{"formula": "(101)-oriented tetragonal CsCuF3 surface", "sg": "P4/mbm", "case": "t_film = 10.0 Å", "xc": "r2SCAN+D3(BJ)", "ionization energy [eV]": 6.18}
{"formula": "(100)-oriented orthorhombic FeAsO4 surface", "sg": "Pmn21", "case": "t_film = 11.6 Å", "xc": "hybrid DFT (HSE06)", "remark": "not the ground state", "ionization energy [eV]": 8.90}